interstitial O in amorphous In-Ga-Zn oxide (In:Ga:Zn = 1:4:1), at a site where it rests at charge 0 as a peroxide ion, with O bonded to Ga at 1.94 Å, In at 2.22 Å, and O bonded to Ga at 1.93 Å, Ga at 2.27 Å
functional: HSE06
remark: a learned potential made the glass; not checked against measurements, and a related check on crystals missed; one site in one model
(0/2−) CTL above the VBM: 1.41 eV

dissociation of adsorbed SiCl4 into adsorbed SiCl3 and adsorbed Cl on the Si-terminated (021) surface of ZrSi2 (c < a < b setting)
functional: harmonic transition-state theory on RPBE//rev-vdW-DF2
remark: DFT didn't follow the whole path; the reactant is unbound in this method, so this means little
log10 kf(200 °C) in s⁻¹: 4.6
log10 kf(300 °C) in s⁻¹: 5.9
log10 kf(400 °C) in s⁻¹: 6.9